First-principles data

Q: What does r2SCAN give for arsenolite (As₄O₆)?
A: The ρ is 3.71 g/cm³, the formation energy ΔE_cp relative to the most competing phases is -117 meV atom⁻¹ and the cohesive energy per atom is 4.08 eV atom⁻¹.
As measured, it has a density of 3.86 g/cm³ (cubic) and a cohesive energy of 4.1007 eV per atom (arsenolite, 0 K).

Q: What does PBEsol give for Zr₃GaC₂ in P6₃/mmc?
A: The ρ is 6.62 g/cm³, the formation energy ΔE_cp relative to the most competing phases is -6 meV atom⁻¹ and the total DOS at the Fermi energy is 0.28 per eV per atom.

Q: What does r2SCAN+rVV10 give for NiVTe₂ in P3̄m1?
A: The ρ is 7.24 g/cm³, the formation energy ΔE_cp relative to the most competing phases is 106 meV atom⁻¹, the cohesive energy per atom is 4.00 eV atom⁻¹ and the total DOS at the Fermi energy is 0.28 per eV per atom.

Task: estimate the r2SCAN result for NdPt₂Si₂ in P4/nmm.
Answer: ρ 11.03 g/cm³, formation energy ΔE_cp relative to the most competing phases -90 meV atom⁻¹ and total DOS at the Fermi energy 0.45 per eV per atom